First-principles data

orthorhombic BaU2TiN5 (#71) by r²SCAN => volume 14 Å³ per atom